At the optB88-vdW//rev-vdW-DF2 level, cyclo-[CH2CH2CH2CH2CH2CH] on Si-terminated Mo5Si3(110) (remark: the same calculation in rev-vdW-DF2 missed its lab check) shows a ΔE_form (ref. CH4(g) and H2(g)) of 3.63 eV. According to transition-state theory on r²SCAN+rVV10, the reaction HfCp(NMe2)3 → Hf(C5H5)(NMe2)2* + NMe2* (HfCp(NMe2)3 = (cyclopentadienyl)tris(dimethylamido)hafnium) at a full inhibitor layer of methanesulfonic acid (bound by MeSO3H → CH3SO3* + ½ H2; 5.4 per nm²) on clean (111) facet of Cu (1.48 nm² cell, gas at 10 Pa) (remark: not checked against measurements; a lower path may exist; a surface atom is drawn up, over an unknown barrier; an inhibitor lifts off the surface, over an unknown barrier; an unconfirmed saddle; includes a rearrangement of the surface; the inhibitors move aside, over an unknown barrier; the product can fall back, so it assumes a further step that takes 1 s; the reference layer relaxed to a lower form; with estimated vibrations) has a log10 of the site-normalised net rate (s⁻¹) at 150 °C, parallel reactions not considered of -24.5, a log10 of the site-normalised net rate (s⁻¹) at 250 °C, parallel reactions not considered of -23.1 and a log10 of the site-normalised net rate (s⁻¹) at 350 °C, parallel reactions not considered of -22.2. According to scalar-relativistic r²SCAN, an isolated system of two neutral iridium atoms (lowest electronic state found) has an ε_HOMO(R = 1.6 Å) of -4.64 eV, an ε_HOMO(R = 1.8 Å) of -4.64 eV, an ε_HOMO(R = 2 Å) of -4.83 eV and an ε_HOMO(R = 2.2 Å) of -4.78 eV. At the r²SCAN-D4//ωB97X-D3(BJ) level, the gas-phase dissociative ionization e⁻ + In(OAc)3 → In(OAc)2⁺ + OAc + 2 e⁻ (remark: not checked against measurements) shows a thermodynamic threshold energy at 0 K of 10.76 eV. At the PBEsol + Boltzmann transport with a constant relaxation time level, Sr2Pd (Pnma, No. 62) (r2SCAN structure, axes b < a < c) (remark: the same calculation in r2SCAN missed its lab check on Hall coefficients for a constant mean free path) shows a low-field Hall coefficient R_0 for H ∥ a at T = 295 K of -8.68 ×10⁻¹⁰ m³/C, an ordinary low-field Hall coefficient R_H for B ∥ b at 295 K (negative for electrons) of -7.83 ×10⁻¹⁰ m³/C, a R_H (ordinary, B → 0, B ∥ c, T = 295 K, negative if electron-like) of -18.2 ×10⁻¹⁰ m³/C and a directionally averaged low-field Hall coefficient R_0 at T = 295 K of -11.6 ×10⁻¹⁰ m³/C. According to r2SCAN, interstitial H at the interfaces of Si3N4 on both polar surfaces of GaN (2.5 Å into the amorphous Si3N4 from interface 2, the N face, (000-1), of GaN against Si3N4, bonded to 1 N at charge +1, bonded to 1 Si at charge -1, Fermi level at the VBM of GaN, against H2 molecules) (remark: one site in one model; the H stays a proton, with its electrons on the stack's own atoms; not checked against measurements) has a defect formation energy in charge state 0 of 0.58 eV. According to scalar-relativistic r²SCAN, an isolated pair of neutral Cu and Re atoms (lowest electronic state found, head-on collision, by centre-of-mass energy) (remark: not checked against measurements; lacks spin-orbit coupling, which matters here) has a distance of closest approach at 1 eV of 1.842 Å, a distance of closest approach at 3 eV of 1.741 Å, a distance of closest approach at 10 eV of 1.555 Å, a distance of closest approach at 30 eV of 1.332 Å and a distance of closest approach at 100 eV of 1.081 Å. According to ωB97X-D3(BJ), gaseous CrMe (name: methylchromium) has a ZPE of 0.920 eV, a lowest vibrational frequency in the harmonic approximation of 488 cm-1 and a maximum harmonic vibrational wavenumber of 3104 cm-1. According to PBE0-D3(BJ)//ωB97X-D3(BJ), the gas-phase dissociative ionization e⁻ + SnMe2(OH) → SnMe2⁺ + OH + 2 e⁻ (remark: not checked against measurements) has a thermodynamic threshold energy at 0 K of 10.37 eV. At the scalar-relativistic r²SCAN level, a single gas-phase pair of neutral P and Cl atoms (lowest electronic state found, head-on collision, by centre-of-mass energy) (remark: not checked against measurements) shows a distance of closest approach at 1000 eV of 0.4284 Å and a distance of closest approach at 3000 eV of 0.2632 Å. At the DD-PBE0 level, O-site F in amorphous Ga-Zn mixed oxide ([Ga]:[Zn] = 2:1) (at an O site originally bonded to Ga at 1.86 Å, Ga at 1.92 Å, Ga at 2.02 Å) (remark: a learned potential made the glass; not checked against measurements; one site in one model) shows a (+/-) CTL below the CBM of 0.50 eV. At the scalar-relativistic Hartree-Fock level, a single gas-phase pair of neutral Li and As atoms (lowest electronic state found, relative to the separate atoms) (remark: not checked against measurements) shows an interatomic potential at 0.35 Å of 576.0 eV, an interatomic potential at 0.4 Å of 422.2 eV, an interatomic potential at 0.45 Å of 317.5 eV, an interatomic potential at 0.5 Å of 241.0 eV, an interatomic potential at 0.6 Å of 140.0 eV and an interatomic potential at 0.7 Å of 83.56 eV. At the transition-state theory on HSE06-D3(BJ)//r²SCAN+rVV10 level, the reaction NH3(g) → NH2* + H* (dissociative adsorption; NH2 goes to the Al atom and H to the N atom) at two bonded surface atoms (bare Al and bare N) on clean AlN(11-20) (1.07 nm² cell) (remark: r2SCAN+rVV10 missed its lab check on barriers) shows a log10 of the reaction rate per free site in s⁻¹ from the gas at 1 Torr and 1350 °C of 4.8, a log10 of the reaction rate per free site in s⁻¹ from the gas at 1 Torr and 1600 °C of 4.6, a log10(k/s⁻¹) from the adsorbed state at 1100 °C of 9.0, a log10(k/s⁻¹) from the adsorbed state at 1350 °C of 9.7 and a log10(k/s⁻¹) from the adsorbed state at 1600 °C of 10.3. According to DLPNO-CCSD(T)/CBS//B3LYP-D4 plus ωB97M-V/SMD solvation, the aqueous cleavage of the Si-Cl bond of Si(OSiH3)(OH)2-Cl (a cluster model of SiO2 with leftover Cl) by F⁻ (3 further explicit waters, etchant at 1 mol/L, associative path) (remark: this method missed its lab check) has a ΔG(separated reactants → reactant complex) at 25 °C of 12.2 kJ mol⁻¹, a relative Gibbs energy of TS1 (Si-F formation, 25 °C, separated reactants taken as zero) of 31.1 kJ mol⁻¹, a Gibbs energy of the addition intermediate at 25 °C measured from the isolated reactants of -7.3 kJ mol⁻¹, a Gibbs free energy change ΔG on going from the separated reactants to the second TS (Si–Cl scission) at 25 °C of -6.1 kJ mol⁻¹ and a ΔG_PC relative to isolated reactants (T = 25 °C) of -67.0 kJ mol⁻¹. At the scalar-relativistic PBE0 level, a single gas-phase pair of neutral Rb and Cs atoms (lowest electronic state found, relative to the separate atoms) (remark: not checked against measurements) shows an interatomic potential at 0.8 Å of 617.1 eV, an interatomic potential at 0.9 Å of 398.5 eV, an interatomic potential at 1 Å of 270.4 eV, an interatomic potential at 1.1 Å of 189.6 eV, an interatomic potential at 1.2 Å of 135.2 eV and an interatomic potential at 1.3 Å of 97.31 eV. According to r²SCAN+rVV10, an antiparallel-stacked PtS2 bilayer (interlayer sliding, AbC AcB → AbC BaC) (at +4% biaxial strain, sites lettered from the bottom, anions in capitals) (remark: not checked against measurements) has a lattice const. (fixed to the 1L value at this strain) of 3.668 Å, a change in the electrostatic potential discontinuity, top-side minus bottom-side vacuum of -198.0 mV, a magnitude of ΔP_2D/2 on switching (out-of-plane dipole per unit area) of 0.877 pC/m, an interlayer BE of 20.30 meV/Å², a sliding energy barrier of 27.42 meV per unit cell and an activation energy per unit area for layer sliding of 2.353 meV/Å².